[r2SCAN] ZnIn4P4Te (R3m): crystal density = 4.908 g/cc, mean NN distance = 2.518 Å, lattice parameter along the a axis = 4.200 Å, c lattice constant = 51.57 Å, Te-site bond length averaged over the 4 nearest neighbours = 2.687 Å
[r2SCAN] Hf5Ga3 (P4/mmm): crystal density = 11.90 g/cc, mean NN distance = 2.880 Å, lattice parameter along the a axis = 3.390 Å, c lattice constant = 13.37 Å, average distance from the Ga site to the atoms in its nearest-neighbour shell = 2.957 Å
[HSE06] Na2CaBr4 (I4/mmm): crystal density = 2.747 g/cc, mean NN distance = 2.778 Å, lattice parameter along the a axis = 5.654 Å, c lattice constant = 15.34 Å, Na-site bond length averaged over the 9 nearest neighbours = 3.678 Å
[PBEsol] Cs2RhF6 (P-3m1): crystal density = 4.865 g/cc, mean NN distance = 2.185 Å, lattice parameter along the a axis = 6.148 Å, c lattice constant = 5.033 Å, Rh-site bond length averaged over the 6 nearest neighbours = 1.922 Å; vs experiment: a = 6.19, c = 5 Å (trigonal)